First-principles data

α-phase Ga2O3 (space group R-3c) with 3.12% of the Ga atoms replaced by Ti (1.3×10²¹ cm⁻³), periodic array of neutral dopants, at the undoped r2SCAN lattice, site symmetry 1, no spin-orbit coupling by r2SCAN meta-GGA (remark: not checked against measurements; another form is close in energy, and other methods may prefer it; dopant states pin the Fermi level, so the carrier count is an estimate) => mean energy of the third-lowest minority-spin Ti d level in the conduction band (above the valence band edge) 7.07 eV, bottom of the third-lowest minority-spin Ti d level in the conduction band (above the valence band edge) 6.94 eV, top of the third-lowest minority-spin Ti d level in the conduction band (above the valence band edge) 7.17 eV, filling of the third-lowest minority-spin Ti d level in the conduction band 0.0 %, share on Ti of the third-lowest minority-spin Ti d level in the conduction band 31 %